First-principles data

| compound | functional | remark | E(step foot) − E(terrace) [eV] |
|---|---|---|---|
| a single Sn adatom at a close-packed step of Ni(100) | RPBE | - | -0.309 |
| lone Fe adatom at a square-microfaceted A step on Pt(111) | PBEsol | - | -1.097 |
| lone Ag adatom at a square-microfaceted A step on Ru(0001) | RPBE | - | -0.482 |
| a single Pd adatom at a B step (with a triangular microfacet) of Zn(0001) | PBEsol | the adatom is metastable, as it's lower once it enters or rearranges the surface | -0.863 |
| lone Pt adatom at a square-microfaceted A step on Ag(111) | RPBE | the adatom is metastable, as it's lower once it enters or rearranges the surface | -0.770 |
| a single Nb adatom at a B step (with a triangular microfacet) of Pd(111) | RPBE | the adatom is metastable, as it's lower once it enters or rearranges the surface; the slab's magnetism may be an artefact | -1.341 |
| a single Cr adatom at an A step (with a square microfacet) of Al(111) | r2SCAN+rVV10 | - | -1.003 |
| single Pt adatom at a close-packed step on vicinal Rh(100) | PBEsol | - | -0.433 |
| a single Rh adatom at a B step (with a triangular microfacet) of Au(111) | r2SCAN+rVV10 | the adatom is metastable, as it's lower once it enters or rearranges the surface; functionals disagree on its spin | -0.916 |
| Zr/Ir(111) (single adatom, B step, triangular microfacet) | PBEsol | - | -0.974 |
| lone Nb adatom at a square-microfaceted A step on Co(0001) | r2SCAN+rVV10 | - | -0.644 |